{"compound": "Ti2VCu3", "space_group": "P3m1", "system": "at 2 GPa", "method": "LDA", "a-axis lattice constant [Å]": 2.560, "cell length c [Å]": 13.26, "calculated density [g/cm³]": 7.443, "average nearest-neighbor distance [Å]": 2.541, "minimum distance from Ti to its nearest neighbors [Å]": 2.560, "longest Ti–X distance (X = first-shell neighbor) [Å]": 2.811}
{"compound": "Hf3ScTi4Si8", "space_group": "Pm", "system": "+2.4% biaxial strain in the (001) plane", "method": "r2SCAN", "density of states N(E) averaged over approximately EF ± 0.4 eV [states/eV per atom]": 0.390}
{"compound": "SnPtSe4", "system": "ultrathin sheet, +2.4% in-plane biaxial strain", "method": "PBEsol", "calculated direct band gap [eV]": 1.272}
{"compound": "VGeSi", "space_group": "Fdd2", "system": "under uniaxial strain of +0.75% in the [100] direction", "method": "r2SCAN", "a-axis lattice constant [Å]": 4.674, "b-axis lattice constant [Å]": 8.464, "cell length c [Å]": 8.222, "calculated density [g/cm³]": 6.193, "average nearest-neighbor distance [Å]": 2.501, "minimum distance from Ge to its nearest neighbors [Å]": 2.492}
{"compound": "Ge3Si3C", "space_group": "Cm", "method": "AM05", "remark": "doubtful: it includes the strain energy of another functional's geometry", "formation enthalpy [eV atom⁻¹]": 0.23}
{"compound": "HfNbTi2O8", "space_group": "P-4m2", "method": "LDA", "max. atomic spin moment ms [μ_B]": 0.267}
{"compound": "cubic perovskite SrTiO3", "system": "under uniaxial strain of -0.8% in the [110] direction", "method": "rigid-ion Morse (force field)", "strain energy [meV/atom]": 0.624, "σ (uniaxial, tension positive) [GPa]": -2.081}
{"compound": "ScPb2SbO6", "space_group": "P4/mmm", "system": "(100) biaxial strain, ε = +1.2%", "method": "MACE-MPA-0 (machine-learned potential)", "mean atomic volume [A^3/atom]": 14.0}
{"compound": "Fe3GeS4O", "space_group": "P-6m2", "system": "(0001) biaxial strain, ε = +1.2%", "method": "PBE", "density of states N(E) averaged over approximately EF ± 0.2 eV [states/eV per atom]": 0.990, "DOS spin polarization near EF [%]": -52.24, "max. atomic spin moment ms [μ_B]": 3.353, "strain energy [meV/atom]": 1.523, "average in-plane stress (tensile positive) [GPa]": 1.348}
{"compound": "GaS", "system": "ultrathin sheet", "method": "MS2", "calculated band-gap energy [eV]": 2.90}
{"compound": "ordered Hg0.8Zn0.2Se", "space_group": "R3m", "system": "under uniaxial strain of -2% in the [0001] direction", "method": "PBEsol", "a-axis lattice constant [Å]": 4.297, "cell length c [Å]": 51.49, "calculated density [g/cm³]": 7.637, "average nearest-neighbor distance [Å]": 2.584, "minimum distance from Zn to its nearest neighbors [Å]": 2.429, "longest Zn–X distance (X = first-shell neighbor) [Å]": 2.552}
{"compound": "La2FeAlO6", "space_group": "P4/mmm", "system": "at 20 GPa", "method": "r2SCAN", "density of states N(E) averaged over approximately EF ± 0.2 eV [states/eV per atom]": 0.207, "DOS spin polarization near EF [%]": -59.42}
{"compound": "Al2AsP", "space_group": "P-4m2", "system": "+3% uniaxial strain along [001]", "method": "PBE+D3(BJ)", "calculated direct band gap [eV]": 1.513}
{"compound": "Ba2SrHf3O9", "space_group": "P4/mmm", "method": "PBE", "calculated density [g/cm³]": 7.894, "average nearest-neighbor distance [Å]": 2.255, "a-axis lattice constant [Å]": 4.180, "cell length c [Å]": 12.54, "mean bond length between the Hf site and its 6 nearest neighbours [Å]": 2.090}
{"compound": "PbSiGe2", "space_group": "P-4m2", "method": "MACE-MPA-0 (machine-learned potential)", "formation enthalpy [eV atom⁻¹]": 0.20}
{"compound": "Sc3Y2N5", "space_group": "I4/mmm", "method": "PET-MAD-S 1.6 (machine-learned potential)", "mean atomic volume [A^3/atom]": 12.8}